Computed values

compound & symmetry & case & functional & result \\
\hline
LaScO3 & I4/mcm & - & DFT-r2SCAN & m_e* 0.81 mₑ \\
SrCaAsI & Pmm2 & - & DFT-PBEsol & lowest optical phonon frequency at Γ (imaginary shown as negative) 28.41 cm^-1 \\
monoclinic ScInSi2O7 & C2 & - & DFT-HSE06 & calculated minimum vertical band gap 5.243 eV \\
SiGe & P63mc & -4.5% biaxial strain in the (0001) plane & Tersoff (force field) & E_strained − E_unstrained 57.80 meV per atom; average of the two in-plane principal stresses (tension taken as positive) -10.10 GPa \\